Computed values

At the PBEsol+DMFT level, the iron bismuth oxide FeBiO₄ (I4₁/a, no. 88) shows a theoretical band gap of 0.00 eV.
At the r2SCAN level, Pb₂SiGe₂ (Cm, no. 8) (-2% uniaxial strain along [100]) shows a theoretical band gap of 0.00 eV.
At the r2SCAN level, the rubidium nickel fluoride Rb₂NiF₅ (P4/mmm, no. 123) (no spin) shows a theoretical band gap of 0.00 eV.
According to HSE06, the vanadium palladium telluride VPd₅Te (P4/mmm, no. 123) (+1.5% uniaxial strain along [001]) has a theoretical band gap of 0.00 eV.